Simulation summary

Calculations on HfNb2Se5Te [Cm] with rVV10 yield a mean atomic volume of 24.5 Å³/atom. Calculations on Ga4AlAs3Sb2 [R3m] with PET-MAD-S 1.6 (machine-learned potential) yield a mean atomic volume of 25.2 Å³/atom. Calculations on GaAsS4 [I-4] (on the lattice of InAsS4) with r2SCAN meta-GGA yield a lowest zone-center optical phonon frequency (negative if imaginary) of 83.27 cm-1, a direction-averaged optical dielectric constant of 5.041, a n_∞ (orientational average) of 2.245 and a Δn (n_e − n_o) of 0.092. Calculations on CaNi2P2 [I4/mmm] with PBEsol+DMFT yield a largest long-lived d-shell local moment in the paramagnetic state of 0.054 Bohr magnetons, a max. instantaneous d moment of 0.959 Bohr magnetons and a QP mass enhancement of 1.209. Calculations on Ba2ZnO2I2 [C2/m] with PBEsol+D3(BJ) yield a calculated band gap of 3.79 eV. With DFT (PBEsol), we obtain for TaW2Mo [Immm] (at 8 GPa) a mean atomic volume of 15.6 Å³/atom. With r2SCAN meta-GGA, we obtain for FePd [I41/amd] (-0.5% biaxial strain in the (001) plane) a unit-cell edge length a of 3.740 Å, a length of lattice vector c of 7.842 Å, a theoretical density of 9.824 g cm⁻³, a mean nearest-neighbour distance of 2.645 Å, a shortest bond length from Fe to its first coordination sphere of 2.645 Å and a maximum distance from Fe to its first-shell neighbors of 2.709 Å. Calculations on ZrHfNiSi3 [Amm2] with HSE06 hybrid DFT yield a calculated band gap of 0.00 eV. Calculations on TaNb2IrNi2 [I4/mmm] with SOGGA yield an enthalpy of formation of -0.28 eV/atom. With PET-OMat-S (machine-learned potential), we obtain for Nb3Sc2Zn [P4/mmm] (on the lattice of Zr3Sc2Zn) a lowest zone-center optical phonon frequency (negative if imaginary) of 72.68 cm-1. With r2SCAN meta-GGA, we obtain for Rb5TlC2O6F2 [Pm] a maximum zone-centre vibrational frequency of the computational cell of 1435 cm-1. Calculations on Be2HgZnS4 [Cm] with HSE06 hybrid DFT yield a calculated direct gap E_g,dir of 2.826 eV. Calculations on Cd3WN4 [I-42m] with HSE06 hybrid DFT (remark: doubtful) yield a m_h* (harmonic average over directions) of 0.870 m₀. Calculations on NbSi2 [Cmcm] (-1.2% biaxial strain in the (001) plane) with v2-sregTM yield a density of states within about 0.2 eV of the Fermi energy of 0.415 states/eV per atom. With SevenNet-l3i5 (machine-learned potential), we obtain for CdAl4As4S [R3m] (-1% biaxial strain in the (10-10) plane) a mean atomic volume of 23.7 Å³/atom. With PBEsol+DMFT, we obtain for Mn3PtN [P-4m2] a largest long-lived d-shell local moment in the paramagnetic state of 3.076 Bohr magnetons and a max. instantaneous d moment of 3.357 Bohr magnetons.